Calculated properties

Task: estimate the mBEEF result for AsS (P6_3mc) (remark: doubtful: it includes the strain energy of another functional's geometry).
Answer: structural energy difference relative to the C2/c form 654.4 meV/atom